HSE run on ZrNb3CN3 (space group P3m1), (11-20) slab, film 7.6 angstroms in thickness finished: work function = 3.92 eV
r²SCAN run on intermetallic Ru5Rh (space group P-6m2), (11-20) slab, film 4.0 angstroms in thickness finished: work function = 4.43 eV
LDA run on CmAs (space group Fm-3m), (001) surface, 11.6 Å film (remark: doubtful) finished: work function = 4.08 eV
LDA run on palladium zirconium tungsten selenide (PdZrWSe6), Se-site As (site 4 of 6) in a sheet, substitution level 1/18 (remark: doubtful) finished: work function = 5.56 eV
SOGGA run on niobium vanadium carbide (Nb2V2C3) (space group C2/m), (001) slab, film 10.0 angstroms in thickness finished: work function = 3.79 eV
LDA run on intermetallic ZrAgAl (space group P-6m2), (11-20) slab, film 6.7 angstroms in thickness finished: work function = 4.13 eV
HSE run on intermetallic LiTaIrAl (space group F-43m), (110) slab, film 10.8 angstroms in thickness finished: work function = 3.79 eV
TASK run on MgHf4N5, (001) film, about 9 Å thick ({100} on the underlying cubic axes), with Cd for the outermost Mg finished: work function = 3.38 eV
r2SCAN+rVV10 run on intermetallic Ni3AuSn6 (space group R-3m), (11-20) slab, film 8.5 angstroms in thickness finished: work function = 4.63 eV
HSE run on intermetallic Au5Cu4Ga2 (space group C2/m), (100) slab, film 4.3 angstroms in thickness finished: work function = 4.61 eV
r²SCAN run on titanium palladium nickel germanide (TiPd4Ni3Ge4) (space group P-42m), (001) slab, film 12.8 angstroms in thickness (remark: doubtful) finished: work function = 4.62 eV
GGA-PBEsol run on Co2PtNi3Al6, (100) film, about 12 Å thick ({102} on the underlying tetragonal axes) finished: work function = 4.83 eV
r2SCAN+D3(BJ) run on intermetallic AgCu5 (space group Amm2), (010) slab, film 3.9 angstroms in thickness finished: work function = 4.41 eV
LDA run on intermetallic AuCuZn2 (space group Pmmn), (100) slab, film 11.0 angstroms in thickness finished: work function = 5.02 eV
GGA-PBEsol run on vanadium oxide (VO2) (space group Cmcm), (110) slab, film 4.7 angstroms in thickness finished: work function = 5.64 eV [lab value: VO2 (P21/c): work function 4.81 eV]
HSE run on intermetallic Au5In2 (space group C2/c), (001) slab, film 3.8 angstroms in thickness finished: work function = 3.76 eV
WC run on intermetallic MgScHfFe (space group P4mm), (110) slab, film 10.8 angstroms in thickness finished: work function = 3.20 eV
vdW-DF3-opt1 run on intermetallic Sc4PdZnGa2, (11-20)-oriented film, ~9 Å thick ({110} of the parent cubic lattice), outermost Ga replaced by Sn finished: work function = 4.29 eV
r²SCAN run on Ni7Ge2Si (space group I4/mmm), (100) slab, film 7.2 angstroms in thickness finished: work function = 4.63 eV
r²SCAN run on MoCS (space group Cmc2_1), (010) slab, film 15.1 angstroms in thickness finished: work function = 4.85 eV
SOGGA run on Ta2Te2Se (space group C2/m), sheet, 2 layers finished: work function = 4.71 eV
LDA run on ordered Hf0.5Zr0.5NbSi (space group I4mm), (100) slab, film 7.6 angstroms in thickness finished: work function = 4.21 eV
GGA-PBEsol run on intermetallic Mg3Au2In (space group Pmc2_1), (110) slab, film 4.0 angstroms in thickness finished: work function = 3.83 eV
vdW-DF2 run on MnCu4S5 (space group I-4), (100) surface, 16.2 Å film finished: work function = 5.71 eV